First-principles data

strontium titanium nickel arsenide (SrTiNiAs2) (F222, No. 22) by MACE-MPA-0 (machine-learned potential) -> polycrystalline shear modulus in the Voigt-Reuss-Hill approximation 23.53 GPa, Young's modulus (Voigt–Reuss–Hill average) 62.22 GPa, maximum zone-centre vibrational frequency of the computational cell 275.2 cm^-1, relative energy E_rel (reference: I-4m2 ordering) 55.55 meV/atom, ν (Hill average) 0.322, longitudinal sound speed in the polycrystalline material 4.021 km/s